First-principles data

Sr2Pd3Ga2 (#12) by r²SCAN → ε2 at 3 eV excluding the intraband (Drude) term 8.6, ε2 at 5 eV excluding the intraband (Drude) term 4.0
Ca3Mg2Au4 (#12) by r²SCAN → ε2 at 3 eV excluding the intraband (Drude) term 5.0, ε2 at 5 eV excluding the intraband (Drude) term 4.5